- diffusion of the interstitial O along the coincidence interface of RuAl(110) with Si-terminated 3C-SiC(111), matched at 13:20 surface cells, rotated by 16.1°, SiC strained by 0.8% and -1.3%: GGA-PBEsol (remark: the same calculation in r2SCAN missed its lab check; an idealized interface) ΔE_seg (reference: same defect in bulk RuAl, negative = segregation favored) -2.41 eV
- reaction Ir(C2H4)2(Cp)* → Ir(C2H4)2* + (Cp)* on Ir(211) precovered with 7.7 O per nm², 1.82 nm² cell: optB88-vdW//rev-vdW-DF2 (remark: the same calculation in rev-vdW-DF2 missed its lab check on clean surfaces' barriers; the barrier may be too high, as the path starts above the reactants' lowest state; a lower path may have been missed; DFT didn't follow the whole path) Ea from the adsorbed reactant 1.29 eV
- CHCHNCH/NiAl(100) (Al-terminated): rev-vdW-DF2 net adsorbate charge (Bader partitioning of the electron density) -3.01 e, work function change upon adsorption at one adsorbate per 1.0 nm² -0.44 eV, harmonic ν_max of the adsorbate 2988 cm⁻¹
- reaction Ti(C6H6)2* → Ti(cyclo[CCHCHCHCHCH])(C6H6)* + H* on Si-terminated C54-TiSi2(111) precovered with 5.5 I per nm², 1.82 nm² cell: optB88-vdW//rev-vdW-DF2 (remark: the same calculation in rev-vdW-DF2 missed its lab check on clean surfaces' barriers; the barrier may be too low, as DFT didn't follow the whole path; it binds differently on the clean surface) change in transition-state energy from the clean surface, with both energies relative to the gas -0.04 eV
- interstitial H near the interface of orthorhombic HfO2(100) on amorphous SiO2, 1.0 Å into the amorphous SiO2 from interface 2, bonded to 1 O at charge +1, bonded to 1 Hf + 1 Si at charge -1: HSE06 hybrid DFT (remark: one site in one model) net spin magnetic moment in charge state -1 0.00 μ_B, minimum bond length at the H atom (H–Si bond), charge state -1 1.637 Å, partial charge of the hydrogen atom from intrinsic atomic orbitals, charge state -1 -0.28 e
- amorphous Ga-Zn oxide (Ga:Zn = 1:1), Zn atom (bonded to 4 O; 2.85 Å from the defect) at interstitial H (charge -1; as H on metal; nearest metals Ga at 1.5 Å, Zn at 2.8 Å, Zn at 2.9 Å, Ga at 3.1 Å and Ga at 3.2 Å): r2SCAN meta-GGA (remark: such values missed their lab check; a learned potential made the glass; usually not the lowest form at this charge) ⁶⁷Zn quadrupolar coupling constant C_Q -24.1 MHz, EFG asymmetry parameter η 0.28
- Cu at the Co site of the Σ9 (221) symmetric tilt grain boundary about [1-10] in fluorite CoSi2, 2.36 solute atoms per nm²: r2SCAN meta-GGA shortest copper-silicon distance 2.25 Å, shortest copper-cobalt distance 2.80 Å, Bader partial charge on the Cu solute -0.82 e, additional expansion perpendicular to the boundary plane vs. the clean boundary 0.05 Å
- substitutional zinc (Zn_Si) near the interface in an amorphous SiO2-on-InGaZnO4 stack, both layers amorphous, 2.1 Å into the amorphous SiO2 from interface 2, at a site bonded to 4 O: HSE06 hybrid DFT (remark: one site in one model) net spin magnetic moment in charge state -1 1 μ_B, minimum bond length at the Zn atom (Zn–O bond), charge state -1 1.827 Å, partial charge of the zinc atom from intrinsic atomic orbitals, charge state -1 1.54 e, highest Hirshfeld atomic spin density, on O, q = -1 0.49 μ_B
- Co(tmeda)Cl2/AlI3/H2 thermal ALD of CoAl on Al/Co-terminated CoAl(110), doses: 10 Pa for 2 s then 100 Pa for 10 s then 100 Pa for 10 s, with 5 s purges, tmeda: tetramethylethylenediamine: a mean-field microkinetic model on rev-vdW-DF2 (worse than guessing on published processes) (remark: this model missed its lab check; the model has no sink for the precursor's carbon, so any that stays limits growth; no growth of CoAl, with solid AlN favoured; that may be false, as this functional puts deposition too far uphill) net Al atom uptake per ALD cycle at 100 °C 0.00 atoms/nm², net Co atom uptake per ALD cycle at 100 °C 0.00 atoms/nm²
- single Ni adatom on the Pt(111) surface: transition-state theory on r2SCAN+rVV10 (remark: this method missed its lab check on barriers) rate constant k_hop(25 °C) per path, easiest direction 2e+08 s⁻¹, rate constant k_hop(100 °C) per path, easiest direction 1.4e+09 s⁻¹, rate constant k_hop(250 °C) per path, easiest direction 1.3e+10 s⁻¹, rate constant k_hop(400 °C) per path, easiest direction 4.3e+10 s⁻¹
- m-hafnium oxide, Cu_i–Ca_Hf center, charge 0, spin 1/2, about C1 symmetry, nucleus: Cu with 4 O at 1.90 to 1.94 Å, 1 Ca at 2.52 Å and 1 Hf at 2.58 Å, part of the defect and with the most spin: DD-PBE0 on HSE06 geometries (remark: transition-metal guests' couplings missed their lab check; the orbital term is left out, and may be large) dipolar ⁶³Cu hyperfine coupling A_dip (A∥ = A_iso + 2A_dip) -256 MHz
- α-cristobalite SiO2(101) with 4.9 single silanols per nm², band of the antisymmetric C-H stretch of CH3 bonded to Si (6 modes per cell) at the reacting site before the step O-SiMe3* + HfCl4 → O-HfCl3* + SiMe3Cl (earlier: SiMe3(NMe2) binds at O-H and loses NMe2 as HNMe2), 1.6 nm² cell: GGA-PBEsol (remark: such values missed their lab check in r2SCAN+rVV10) harmonic vibrational frequency (intensity-weighted average) 3036 cm⁻¹